DFT results

r2SCAN gives TlNi₂S₂ in No. 139 a phonon free energy at 50 K of 28 meV atom⁻¹, a phonon free energy at 100 K of 22 meV atom⁻¹, a phonon free energy at 200 K of -3 meV atom⁻¹, a phonon free energy at 298 K of -38 meV atom⁻¹, a phonon free energy at 600 K of -189 meV atom⁻¹ and a phonon free energy at 1000 K of -449 meV atom⁻¹.

r2SCAN predicts that PrZn₂Al₂ in No. 139 has a phonon free energy at 50 K of 33 meV atom⁻¹, a phonon free energy at 100 K of 29 meV atom⁻¹, a phonon free energy at 200 K of 12 meV atom⁻¹, a phonon free energy at 298 K of -16 meV atom⁻¹, a phonon free energy at 600 K of -146 meV atom⁻¹ and a phonon free energy at 1000 K of -376 meV atom⁻¹.

r2SCAN gives Cu₄O(PO₄)₂ in No. 62 a phonon free energy at 50 K of 81 meV atom⁻¹, a phonon free energy at 100 K of 80 meV atom⁻¹, a phonon free energy at 200 K of 71 meV atom⁻¹, a phonon free energy at 298 K of 55 meV atom⁻¹, a phonon free energy at 600 K of -27 meV atom⁻¹ and a phonon free energy at 1000 K of -187 meV atom⁻¹.

r2SCAN+rVV10 predicts that K₂BiInI₆ in No. 146 has a phonon free energy at 50 K of 8 meV atom⁻¹, a phonon free energy at 100 K of -5 meV atom⁻¹, a phonon free energy at 200 K of -47 meV atom⁻¹, a phonon free energy at 298 K of -101 meV atom⁻¹, a phonon free energy at 600 K of -313 meV atom⁻¹ and a phonon free energy at 1000 K of -653 meV atom⁻¹.

r2SCAN+U predicts that Fe(SeO₃)F in No. 14 has a phonon free energy at 50 K of 66 meV atom⁻¹, a phonon free energy at 100 K of 64 meV atom⁻¹, a phonon free energy at 200 K of 54 meV atom⁻¹, a phonon free energy at 298 K of 37 meV atom⁻¹, a phonon free energy at 600 K of -53 meV atom⁻¹ and a phonon free energy at 1000 K of -227 meV atom⁻¹.

r2SCAN+U predicts that spinel CdFe₂O₄ in No. 227 has a phonon free energy at 50 K of 61 meV atom⁻¹, a phonon free energy at 100 K of 59 meV atom⁻¹, a phonon free energy at 200 K of 50 meV atom⁻¹, a phonon free energy at 298 K of 33 meV atom⁻¹, a phonon free energy at 600 K of -57 meV atom⁻¹ and a phonon free energy at 1000 K of -233 meV atom⁻¹.

r2SCAN+rVV10 predicts that SrBiCuSe₃ in No. 11 has a phonon free energy at 50 K of 19 meV atom⁻¹, a phonon free energy at 100 K of 13 meV atom⁻¹, a phonon free energy at 200 K of -15 meV atom⁻¹, a phonon free energy at 298 K of -55 meV atom⁻¹, a phonon free energy at 600 K of -220 meV atom⁻¹ and a phonon free energy at 1000 K of -500 meV atom⁻¹.

r2SCAN+rVV10 gives CsSm₂CuSe₄ in No. 63 a phonon free energy at 50 K of 21 meV atom⁻¹, a phonon free energy at 100 K of 15 meV atom⁻¹, a phonon free energy at 200 K of -12 meV atom⁻¹, a phonon free energy at 298 K of -50 meV atom⁻¹, a phonon free energy at 600 K of -210 meV atom⁻¹ and a phonon free energy at 1000 K of -484 meV atom⁻¹.

r2SCAN predicts that ZnTa2O6 in P321 has a phonon free energy at 50 K of 68 meV atom⁻¹, a phonon free energy at 100 K of 66 meV atom⁻¹, a phonon free energy at 200 K of 57 meV atom⁻¹, a phonon free energy at 298 K of 41 meV atom⁻¹, a phonon free energy at 600 K of -44 meV atom⁻¹ and a phonon free energy at 1000 K of -212 meV atom⁻¹.

r2SCAN+rVV10 gives Rb₂PtTe₂ in No. 71 a phonon free energy at 50 K of 15 meV atom⁻¹, a phonon free energy at 100 K of 7 meV atom⁻¹, a phonon free energy at 200 K of -26 meV atom⁻¹, a phonon free energy at 298 K of -70 meV atom⁻¹, a phonon free energy at 600 K of -251 meV atom⁻¹ and a phonon free energy at 1000 K of -551 meV atom⁻¹.

r2SCAN predicts that HgAsO₃ in No. 162 has a phonon free energy at 50 K of 69 meV atom⁻¹, a phonon free energy at 100 K of 66 meV atom⁻¹, a phonon free energy at 200 K of 53 meV atom⁻¹, a phonon free energy at 298 K of 33 meV atom⁻¹, a phonon free energy at 600 K of -63 meV atom⁻¹ and a phonon free energy at 1000 K of -245 meV atom⁻¹.

r2SCAN+rVV10 gives Rb4In2S5 in P-1 a phonon free energy at 50 K of 24 meV atom⁻¹, a phonon free energy at 100 K of 17 meV atom⁻¹, a phonon free energy at 200 K of -10 meV atom⁻¹, a phonon free energy at 298 K of -48 meV atom⁻¹, a phonon free energy at 600 K of -209 meV atom⁻¹ and a phonon free energy at 1000 K of -481 meV atom⁻¹.

r2SCAN predicts that CaLa2SnO6 in R-3 has a phonon free energy at 50 K of 55 meV atom⁻¹, a phonon free energy at 100 K of 52 meV atom⁻¹, a phonon free energy at 200 K of 40 meV atom⁻¹, a phonon free energy at 298 K of 19 meV atom⁻¹, a phonon free energy at 600 K of -82 meV atom⁻¹ and a phonon free energy at 1000 K of -274 meV atom⁻¹.

r2SCAN+rVV10 predicts that Sn4S5 in I4/m has a phonon free energy at 50 K of 23 meV atom⁻¹, a phonon free energy at 100 K of 17 meV atom⁻¹, a phonon free energy at 200 K of -7 meV atom⁻¹, a phonon free energy at 298 K of -43 meV atom⁻¹, a phonon free energy at 600 K of -198 meV atom⁻¹ and a phonon free energy at 1000 K of -462 meV atom⁻¹.

r2SCAN gives BaNd₂Sc₂O₇ in No. 136 a phonon free energy at 50 K of 56 meV atom⁻¹, a phonon free energy at 100 K of 54 meV atom⁻¹, a phonon free energy at 200 K of 43 meV atom⁻¹, a phonon free energy at 298 K of 24 meV atom⁻¹, a phonon free energy at 600 K of -73 meV atom⁻¹ and a phonon free energy at 1000 K of -259 meV atom⁻¹.

r2SCAN gives Co₂TiSi in No. 225 a phonon free energy at 50 K of 47 meV atom⁻¹, a phonon free energy at 100 K of 46 meV atom⁻¹, a phonon free energy at 200 K of 36 meV atom⁻¹, a phonon free energy at 298 K of 17 meV atom⁻¹, a phonon free energy at 600 K of -83 meV atom⁻¹ and a phonon free energy at 1000 K of -272 meV atom⁻¹.

r2SCAN gives BaCa3F8 in Pm-3m a phonon free energy at 50 K of 42 meV atom⁻¹, a phonon free energy at 100 K of 40 meV atom⁻¹, a phonon free energy at 200 K of 28 meV atom⁻¹, a phonon free energy at 298 K of 5 meV atom⁻¹, a phonon free energy at 600 K of -105 meV atom⁻¹ and a phonon free energy at 1000 K of -309 meV atom⁻¹.

r2SCAN predicts that CaY₄Si₃O₁₃ in No. 173 has a phonon free energy at 50 K of 78 meV atom⁻¹, a phonon free energy at 100 K of 77 meV atom⁻¹, a phonon free energy at 200 K of 69 meV atom⁻¹, a phonon free energy at 298 K of 54 meV atom⁻¹, a phonon free energy at 600 K of -26 meV atom⁻¹ and a phonon free energy at 1000 K of -186 meV atom⁻¹.

r2SCAN predicts that La2Mn2O3Se2 in I4/mmm has a phonon free energy at 50 K of 38 meV atom⁻¹, a phonon free energy at 100 K of 35 meV atom⁻¹, a phonon free energy at 200 K of 17 meV atom⁻¹, a phonon free energy at 298 K of -11 meV atom⁻¹, a phonon free energy at 600 K of -137 meV atom⁻¹ and a phonon free energy at 1000 K of -362 meV atom⁻¹.

r2SCAN gives HoNiSb in No. 216 a phonon free energy at 50 K of 26 meV atom⁻¹, a phonon free energy at 100 K of 21 meV atom⁻¹, a phonon free energy at 200 K of 0.0 meV atom⁻¹, a phonon free energy at 298 K of -33 meV atom⁻¹, a phonon free energy at 600 K of -176 meV atom⁻¹ and a phonon free energy at 1000 K of -427 meV atom⁻¹.

r2SCAN predicts that Y₂Zr₂N₃ in No. 12 has a phonon free energy at 50 K of 54 meV atom⁻¹, a phonon free energy at 100 K of 53 meV atom⁻¹, a phonon free energy at 200 K of 43 meV atom⁻¹, a phonon free energy at 298 K of 25 meV atom⁻¹, a phonon free energy at 600 K of -70 meV atom⁻¹ and a phonon free energy at 1000 K of -253 meV atom⁻¹.

r2SCAN gives LiScO2 in I41/amd a phonon free energy at 50 K of 68 meV atom⁻¹, a phonon free energy at 100 K of 67 meV atom⁻¹, a phonon free energy at 200 K of 60 meV atom⁻¹, a phonon free energy at 298 K of 47 meV atom⁻¹, a phonon free energy at 600 K of -31 meV atom⁻¹ and a phonon free energy at 1000 K of -190 meV atom⁻¹.

r2SCAN predicts that pyrite-type PbO2 in Pa-3 has a phonon free energy at 50 K of 54 meV atom⁻¹, a phonon free energy at 100 K of 52 meV atom⁻¹, a phonon free energy at 200 K of 38 meV atom⁻¹, a phonon free energy at 298 K of 17 meV atom⁻¹, a phonon free energy at 600 K of -88 meV atom⁻¹ and a phonon free energy at 1000 K of -283 meV atom⁻¹.

r2SCAN predicts that SmMnSbO in No. 129 has a phonon free energy at 50 K of 36 meV atom⁻¹, a phonon free energy at 100 K of 32 meV atom⁻¹, a phonon free energy at 200 K of 13 meV atom⁻¹, a phonon free energy at 298 K of -16 meV atom⁻¹, a phonon free energy at 600 K of -146 meV atom⁻¹ and a phonon free energy at 1000 K of -378 meV atom⁻¹.

r2SCAN gives HfNi5 in F-43m a phonon free energy at 50 K of 35 meV atom⁻¹, a phonon free energy at 100 K of 32 meV atom⁻¹, a phonon free energy at 200 K of 15 meV atom⁻¹, a phonon free energy at 298 K of -12 meV atom⁻¹, a phonon free energy at 600 K of -138 meV atom⁻¹ and a phonon free energy at 1000 K of -364 meV atom⁻¹.

r2SCAN+rVV10 gives GeSe₂ in No. 43 a phonon free energy at 50 K of 28 meV atom⁻¹, a phonon free energy at 100 K of 22 meV atom⁻¹, a phonon free energy at 200 K of -2 meV atom⁻¹, a phonon free energy at 298 K of -37 meV atom⁻¹, a phonon free energy at 600 K of -188 meV atom⁻¹ and a phonon free energy at 1000 K of -446 meV atom⁻¹.

r2SCAN predicts that Sr₂BiVO₆ in No. 36 has a phonon free energy at 50 K of 59 meV atom⁻¹, a phonon free energy at 100 K of 56 meV atom⁻¹, a phonon free energy at 200 K of 43 meV atom⁻¹, a phonon free energy at 298 K of 21 meV atom⁻¹, a phonon free energy at 600 K of -82 meV atom⁻¹ and a phonon free energy at 1000 K of -275 meV atom⁻¹.

r2SCAN+rVV10 predicts that Sr₃LaP₃ in No. 198 has a phonon free energy at 50 K of 28 meV atom⁻¹, a phonon free energy at 100 K of 23 meV atom⁻¹, a phonon free energy at 200 K of 2 meV atom⁻¹, a phonon free energy at 298 K of -30 meV atom⁻¹, a phonon free energy at 600 K of -172 meV atom⁻¹ and a phonon free energy at 1000 K of -419 meV atom⁻¹.

r2SCAN gives LaGaTeO6 in P-31c a phonon free energy at 50 K of 69 meV atom⁻¹, a phonon free energy at 100 K of 67 meV atom⁻¹, a phonon free energy at 200 K of 58 meV atom⁻¹, a phonon free energy at 298 K of 41 meV atom⁻¹, a phonon free energy at 600 K of -44 meV atom⁻¹ and a phonon free energy at 1000 K of -213 meV atom⁻¹.

r2SCAN gives C40 NbSi₂ a phonon free energy at 50 K of 51 meV atom⁻¹, a phonon free energy at 100 K of 50 meV atom⁻¹, a phonon free energy at 200 K of 41 meV atom⁻¹, a phonon free energy at 298 K of 23 meV atom⁻¹, a phonon free energy at 600 K of -70 meV atom⁻¹ and a phonon free energy at 1000 K of -253 meV atom⁻¹.

r2SCAN+U predicts that Ca2Cr2O5 in Ima2 has a phonon free energy at 50 K of 64 meV atom⁻¹, a phonon free energy at 100 K of 63 meV atom⁻¹, a phonon free energy at 200 K of 54 meV atom⁻¹, a phonon free energy at 298 K of 38 meV atom⁻¹, a phonon free energy at 600 K of -48 meV atom⁻¹ and a phonon free energy at 1000 K of -219 meV atom⁻¹.

r2SCAN gives DyPtAs in P63/mmc a phonon free energy at 50 K of 21 meV atom⁻¹, a phonon free energy at 100 K of 14 meV atom⁻¹, a phonon free energy at 200 K of -13 meV atom⁻¹, a phonon free energy at 298 K of -51 meV atom⁻¹, a phonon free energy at 600 K of -214 meV atom⁻¹ and a phonon free energy at 1000 K of -489 meV atom⁻¹.